First-principles data

Q: What does r2SCAN with half a core hole give for an O atom (neighbours Ga at 1.89 Å (which has 4 O), Zn at 2.00 Å (4 O), In at 2.15 Å (5 O), Zn at 2.16 Å (3 O); 2.4 Å from the defect) at an O vacancy (charge 0; the missing O was bonded to 1 Ga and 3 Zn; nearest metals Zn at 1.5 Å, Ga at 2.2 Å, Zn at 2.4 Å, Zn at 2.6 Å and Ga at 3.1 Å) in amorphous multicomponent oxide with In, Ga and Zn cations in a mole ratio of 1:3:6 (remark: such values missed their lab check; a learned potential made the glass; it may ionize in a larger cell)?
A: The E_onset(with defect) − E_onset(without defect) for the same atom's O K-edge absorption is -0.69 eV and the O K-edge XAS centroid shift vs. the same atom in the defect-free structure is -0.53 eV.

Q: What does r2SCAN with half a core hole give for an O atom (neighbours Ga at 1.87 Å (which has 5 O), Ga at 1.88 Å (3 O), In at 2.08 Å (5 O); 2.57 Å from the defect) at an O vacancy (charge 0; the missing O was bonded to 1 In and 2 Ga; nearest metals Ga at 1.6 Å, Ga at 1.6 Å, In at 2.9 Å, Ga at 3.1 Å and Zn at 3.1 Å) in amorphous multicomponent oxide with In, Ga and Zn cations in a mole ratio of 1:2:1 (remark: such values missed their lab check; a learned potential made the glass)?
A: The E_onset(with defect) − E_onset(without defect) for the same atom's O K-edge absorption is -0.59 eV and the O K-edge XAS centroid shift vs. the same atom in the defect-free structure is -0.15 eV.

Task: estimate the LAK with a full core hole on r2SCAN geometries result for an O atom (of a hydroxyl; neighbours In at 2.17 Å (which has 6 O), In at 2.17 Å (6 O); H at 0.973 Å; 0.97 Å from the defect) at interstitial H (charge +1; as a hydroxyl; nearest metals In at 2.4 Å, In at 2.6 Å, Ga at 2.9 Å, Ga at 3.0 Å and Zn at 3.2 Å) in underdense amorphous InGaZnO₄ of density 5.24 g/cm³ (remark: such values missed their lab check; a learned potential made the glass).
Answer: E_onset(with defect) − E_onset(without defect) for the same atom's O K-edge absorption 2.01 eV and O K-edge XAS centroid shift vs. the same atom in the defect-free structure 0.57 eV

Task: estimate the r2SCAN with half a core hole result for an O atom (neighbours Ga at 1.80 Å (which has 4 O), Ga at 1.89 Å (3 O), Zn at 1.94 Å (4 O); 3.0 Å from the defect) at an O vacancy (charge 0; the missing O was bonded to 1 In, 1 Ga and 1 Zn; nearest metals Zn at 1.5 Å, Ga at 1.7 Å, In at 2.5 Å, In at 3.1 Å and Ga at 3.4 Å) in amorphous multicomponent oxide with In, Ga and Zn cations in a mole ratio of 3:2:1 (remark: such values missed their lab check; a learned potential made the glass).
Answer: E_onset(with defect) − E_onset(without defect) for the same atom's O K-edge absorption -0.52 eV and O K-edge XAS centroid shift vs. the same atom in the defect-free structure -0.02 eV

Q: What does r2SCAN with a full core hole give for an O atom (neighbours Zn at 1.97 Å (which has 4 O), Zn at 1.97 Å (4 O), Zn at 1.98 Å (4 O), Zn at 2.25 Å (4 O); 2.31 Å from the defect) at an O vacancy (charge 0; the missing O was bonded to 4 Zn; nearest metals Zn at 1.7 Å, Zn at 1.8 Å, Zn at 2.0 Å, Zn at 3.1 Å and Zn at 3.3 Å) in amorphous Ga-Zn oxide (Ga:Zn = 1:2) (remark: such values missed their lab check; a learned potential made the glass)?
A: The E_onset(with defect) − E_onset(without defect) for the same atom's O K-edge absorption is -0.06 eV and the O K-edge XAS centroid shift vs. the same atom in the defect-free structure is -0.13 eV.

Task: estimate the r2SCAN with a full core hole result for an O atom (of a hydroxyl; neighbours In at 2.19 Å (which has 6 O), In at 2.34 Å (6 O), In at 2.49 Å (6 O); H at 0.979 Å; 0.98 Å from the defect) at interstitial H (charge +1; as a hydroxyl; nearest metals In at 2.5 Å, In at 2.7 Å, In at 2.7 Å, In at 2.8 Å and In at 2.9 Å) in amorphous In-Ga oxide (In:Ga = 2:1) (remark: such values missed their lab check; a learned potential made the glass).
Answer: E_onset(with defect) − E_onset(without defect) for the same atom's O K-edge absorption 2.23 eV and O K-edge XAS centroid shift vs. the same atom in the defect-free structure 1.04 eV

Q: What does r2SCAN with half a core hole give for an O atom (neighbours Ga at 1.91 Å (which has 5 O), In at 2.06 Å (5 O), In at 2.15 Å (5 O); 3.54 Å from the defect) at an O vacancy (charge 0; the missing O was bonded to 1 In, 2 Ga and 1 Zn; nearest metals Ga at 1.5 Å, Zn at 1.8 Å, In at 2.3 Å, Ga at 2.8 Å and Zn at 3.1 Å) in amorphous multicomponent oxide with In, Ga and Zn cations in a mole ratio of 1:4:1 (remark: such values missed their lab check; a learned potential made the glass)?
A: The E_onset(with defect) − E_onset(without defect) for the same atom's O K-edge absorption is -0.43 eV and the O K-edge XAS centroid shift vs. the same atom in the defect-free structure is 0.33 eV.

Task: estimate the r2SCAN with a full core hole result for the O atom (of those within 4 Å) whose 1s level changes most at an O vacancy (charge +2) in amorphous In-Ga-Zn oxide (In:Ga:Zn = 1:3:2) (remark: such values missed their lab check; a learned potential made the glass; some sites include a lasting rearrangement of the glass).
Answer: mean shift of the O K-edge absorption onset for the 5 sites coordinated by 1 In and 2 Ga, relative to the same atom in the defect-free structure -0.28 eV, mean O K-edge threshold shift with respect to the defect-free structure at the same site, 6 sites bonded to 1 In, 2 Ga and 1 Zn 0.24 eV, mean O K-edge threshold shift with respect to the defect-free structure at the same site, 3 sites bonded to 1 In, 1 Ga and 1 Zn -0.73 eV and mean O K-edge threshold shift with respect to the defect-free structure at the same site, 3 sites bonded to 1 In, 1 Ga and 2 Zn 0.03 eV